DFT results

At the HSE level, a H–H defect pair (Hᵢ–Hᵢ) in baddeleyite-type hafnium dioxide (charge -1, spin 1/2, about Ci symmetry, nucleus: Hf with 7 O at 2.04 to 2.25 Å, 4.39 Å from the atom with the most spin, mean of 2 alike) (remark: hardly checked against measurements for such a metal; this charge is never the stable one; the orbital term is left out, and may be large; the isotropic part lacks core polarization) shows a principal ¹⁷⁷Hf hyperfine value (smallest in size) of 16.2 MHz, a principal ¹⁷⁷Hf hyperfine value (middle in size) of 16.4 MHz and a principal ¹⁷⁷Hf hyperfine value (largest in size) of 17.5 MHz.